Calculated properties

[HSE06 on r2SCAN geometries] amorphous In-Ga-Zn-O (In:Ga:Zn = 4:2:3), H atom (neighbours Ga at 1.67 Å (which has 2 O), Zn at 1.84 Å (3 O); nearest O at 2.73 and 2.77 Å) at an O vacancy holding two H (charge 0; as two H on metals; the missing O was bonded to 1 In, 1 Ga and 2 Zn; nearest metals Ga at 1.6 Å, Zn at 1.9 Å, In at 2.5 Å, Zn at 2.7 Å and Zn at 3.4 Å) (remark: such values missed their lab check, which had only other elements; a learned potential made the glass): quadrupole coupling C_Q of ²H = 0.050 MHz, field-gradient asymmetry η = 0.56
[LAK on r2SCAN geometries] amorphous In-Ga-Zn-O (In:Ga:Zn = 1:1:2), H atom (neighbours Ga at 1.69 Å (which has 4 O), Zn at 1.72 Å (2 O); nearest O at 2.44 and 2.51 Å) at an O vacancy with one H 2.4 Å away (charge -1; as H on metal; the missing O was bonded to 1 In, 1 Ga and 2 Zn; the metals nearest to the vacant site are Zn at 1.5 Å, Zn at 1.6 Å, In at 2.0 Å, Ga at 3.0 Å and Ga at 3.6 Å) (remark: such values missed their lab check, which had only other elements; a learned potential made the glass; it may ionize in a larger cell; metals trap two of the electrons, and in HSE06 such forms are almost never as stable as charge +1; includes a lasting rearrangement of the glass): quadrupole coupling C_Q of ²H = 0.072 MHz, field-gradient asymmetry η = 0.20